Compound; Symmetry; Method; Linear birefringence; Refractive index (RI); experiment
chalcopyrite SnZnP2; No. 122; r2SCAN, of the electrons alone, at long wavelengths; 0.010; 3.246; -
TlAs3O8; No. 15; HSE06, of the electrons alone, at long wavelengths; 0.038; 1.767; -
Mg2SrN2; No. 164; r2SCANh, of the electrons alone, at long wavelengths; 0.078; 2.254; -
Ba2Ge3O8; No. 12; r2SCANh, of the electrons alone, at long wavelengths; 0.031; 1.860; -
LaZrSbO6; P312; r2SCANh, of the electrons alone, at long wavelengths; 0.126; 1.927; -
Li2CrCO7P; No. 4; HSE06, on the structure from r2SCAN+U, of the electrons alone, at long wavelengths; 0.116; 1.663; -
tetragonal MoBaO4; -; B3LYP, of the electrons alone, at long wavelengths; 0.011; 1.777; -
Bi3SbTe6; P21/m; r2SCAN, of the electrons alone, at long wavelengths; 1.056; 4.565; -
CdNpO4; C2/m; HSE06, on the structure from r2SCAN, of the electrons alone, at long wavelengths; 0.440; 2.363; -
Ti2ThO6; No. 12; HSE06, of the electrons alone, at long wavelengths; 0.094; 2.147; -
PbGa2O5; Cmcm; r2SCANh, of the electrons alone, at long wavelengths; 0.169; 2.067; -
ilmenite-type MgGeO3; -; r2SCAN+U, of the electrons alone, at long wavelengths; 0.081; 1.838; MgGeO3 (phase not stated): refractive index = 1.741 (at 589 nm, least principal value)
CuErO2; No. 166; r2SCANh, of the electrons alone, at long wavelengths; 0.165; 2.086; -
zinc-blende BePo; F-43m; r2SCAN, of the electrons alone, at long wavelengths; 0.000; 2.894; -
LuAsO4; No. 141; HSE06, of the electrons alone, at long wavelengths; 0.114; 1.800; -
Ca5Cr2N7; P-1; r2SCAN, of the electrons alone, at long wavelengths; 0.173; 2.429; -
ErNaF4; No. 141; PBE0, of the electrons alone, at long wavelengths; 0.020; 1.448; ErNaF4 (hexagonal, P-6): refractive index = 1.504 (along c)
Sr3Al2O6; R-3; PBE0, of the electrons alone, at long wavelengths; 0.014; 1.704; Sr3Al2O6 (phase not stated): refractive index = 1.728 (at 589 nm)
pyrochlore Sn2Bi2O7; -; r2SCAN, of the electrons alone, at long wavelengths; 0.000; 2.321; -
langasite-type ZrGa5La3O14; -; r2SCAN, of the electrons alone, at long wavelengths; 0.027; 1.966; -
orthorhombic LuLaO3; -; HSE06, of the electrons alone, at long wavelengths; 0.051; 2.016; -
zincblende MgS; -; r2SCAN, of the electrons alone, at long wavelengths; 0.000; 1.940; MgS (Fm-3m): refractive index = 2.268 (at 589 nm, 298 K)
Zr2CaBaO6; No. 107; HSE06, of the electrons alone, at long wavelengths; 0.013; 1.997; -
W2CuLaO8; No. 2; HSE06, of the electrons alone, at long wavelengths; 0.130; 2.028; -